Simulation summary

* ScAlGa2Nb4O16 (P1, #1): MACE-MPA-0 (machine-learned potential) vt (polycrystal) 3.433 km/s, θD^el 513.1 K
* Mn3Ge2 (R-3m): PBEsol (remark: without LO-TO splitting) top zone-centre optical mode 342 1/cm
* Sr4RuGaO8 (Cmmm, #65), Na_Sr (site 2 of 2), 25% Na doping: r²SCAN (remark: not the ground state) net spin magnetic moment per cell 2 μB, maximum local spin moment 1.252 μB
* Y6CSe5 (C2/m, #12), V_Se (q = 0) (site 2 of 3), 36-atom supercell: HSE06 electronic DOS in a window of about ±0.4 eV centered on the Fermi energy 0.371 states/eV per atom
* In2Ga4As5Sb (C2, #5), V_Ga (q = 0) (next to 3 As and 1 Sb), relative to the pure elements, supercell of 24 atoms: r2SCAN+D3(BJ) (remark: doubtful: it includes the strain energy of another functional's geometry) formation energy 2.90 eV
* SnSi6Ge5 (P1): MACE-MPA-0 (machine-learned potential) (remark: doubtful: the cell and its end members may not have kept one structure) enthalpy of mixing ΔH_mix from the P21 end members SiGe and SnSi 12.11 meV per atom
* CaY2Al9 (R-3m, #166), Y_Al (q = 0) (site 2 of 3), 48-atom supercell: vdW-DF2 electronic DOS in a window of about ±0.4 eV centered on the Fermi energy 0.477 states/eV per atom
* Ti2Sn (Pnma, #62): PET-OMat-S (machine-learned potential) enthalpy of formation -0.35 eV atom⁻¹
* AuAg15In4 (P4/mmm, #123), Au_In (q = 0) (site 1 of 2), 40-atom supercell: PBEsol electronic DOS in a window of about ±0.4 eV centered on the Fermi energy 0.288 states/eV per atom
* Sc5Bi (Cmmm, #65), (010) slab, film thickness 13.9 Å: HSE06 calculated energy band gap 0.00 eV
* Cs2YbCl4 (I4/mmm, #139): PBEsol bulk modulus B0 22 GPa
* LaCoBC (P4/nmm, #129), V_B (q = 0), 32-atom supercell: r²SCAN mean outward displacement of first-shell atoms from the defect site -2.175 Å, maximum host-atom displacement Δr_max 2.175 Å
* NbTi2SiC4 (P3m1): optB88-vdW (remark: doubtful: it includes the strain energy of another functional's geometry) enthalpy of formation -0.19 eV atom⁻¹
* HfPt2NiSi4 (Pm, #6), Ag_Pt (9-fold site), on 1 of 8 sublattice sites: r²SCAN lattice parameter a 5.478 Å, length of lattice vector b 3.715 Å, unit-cell edge length c 5.972 Å, average distance from the dopant site to its 9 nearest neighbors 2.739 Å, relative change in volume per atom 1.277 %
* Zr3Ge (I-4, #82): OFR2 electronic DOS in a window of about ±0.4 eV centered on the Fermi energy 0.985 states/eV per atom
* TiIrP (P31m, #157), S_P (9-fold site), on 1 of 9 sublattice sites: PBEsol calculated occupied-unoccupied gap 0.000 eV
* CaMgGe4O10 (Pmc2_1, #26): PBEsol volume per atom 10.5 Å^3/atom
* TaMnIr2 (P4/mmm, #123), Hf_Ta, on 1 of 8 sublattice sites: PBEsol substitutional energy -0.25 eV
* Bi4Se3O4 (Amm2): LDA calculated width of the largest electronic gap close to EF 0.255 eV, calculated occupied-unoccupied gap 0.255 eV
* YB (Cmcm, #63): PBEsol electronic DOS in a window of about ±0.4 eV centered on the Fermi energy 0.668 states/eV per atom
* CdHgZnS3 (P2_1, #4): PBEsol calculated Eg (direct) 0.772 eV
* Al2BP3, (100)-cut slab, ca. 7 Å thick, in the ordered crystal's own setting, outermost P sites occupied by As: HSE06 calculated Eg (direct) 1.365 eV
* ZnIn5Ga4 (C2/m, #12): SG4 (remark: doubtful) electronic DOS in a window of about ±0.2 eV centered on the Fermi energy 0.379 states/eV per atom
* KRh2P2 (I4/mmm, #139), (101) slab, film thickness 3.7 Å: PBEsol workfunction 4.31 eV
* CaPt2Ga2 (I4/mmm, #139), (100) slab, film thickness 8.2 Å: r²SCAN average distance from each atom to its closest neighbor 2.614 Å, z_max − z_min of the slab's atomic positions 6.250 Å, minimum nearest-neighbour distance 2.481 Å
* Be2Cd2Zn3S7 (Cm, #8), In_Cd (site 2 of 2), on 1 of 6 sublattice sites: PET-OMat-S (machine-learned potential) substitutional energy 0.75 eV
* SnGe2C3Si2 (P1, #1): r²SCAN density 5.165 g/cc, average distance from each atom to its closest neighbor 2.010 Å, lattice parameter a 4.878 Å, length of lattice vector b 4.891 Å, unit-cell edge length c 5.836 Å, average distance between Ge and its 4 nearest neighbours 2.236 Å
* CaCoMnGe2 (I-4m2, #119), (100) slab, film thickness 5.9 Å: LDA (remark: doubtful: it includes the strain energy of another functional's geometry) surface energy σ 1.75 J/m^2
* VPO5, Vac_V (q = 0) in a sheet, 28-atom supercell: LDA net spin magnetic moment per cell 1 μB, maximum local spin moment 0.414 μB
* ordered InP0.25As0.75 (Pmn2_1, #31), (100) slab, film thickness 6.4 Å: HSE06 surface energy σ 0.62 J/m^2
* V3B2 (P4/mbm, #127), Y_V (12-fold site), on 1 of 18 sublattice sites: r²SCAN (remark: doubtful: it includes the strain energy of another functional's geometry) substitutional energy 5.14 eV
* Mg2VI6 (C2/m, #12): r2SCAN+D3(BJ) enthalpy of formation -1.34 eV atom⁻¹